One H2O molecule in amorphous SiO2 (at one cell's bottleneck, centred 2.11 Å from the nearest atom of the undisturbed glass, closest contact H to O 1.79 Å, at the transition state) was studied in r2SCAN+rVV10 (remark: a learned potential made the glass), where its harmonic wavenumber of the guest with the glass held still (highest mode) equals 3820 cm-1, its harmonic wavenumber of the guest with the glass held still (2nd highest mode) equals 3730 cm-1, its harmonic wavenumber of the guest with the glass held still (3rd highest mode) equals 1570 cm-1, its harmonic wavenumber of the guest with the glass held still (4th highest mode) equals 550 cm-1, its harmonic wavenumber of the guest with the glass held still (5th highest mode) equals 440 cm-1 and its harmonic wavenumber of the guest with the glass held still (6th highest mode) equals 380 cm-1.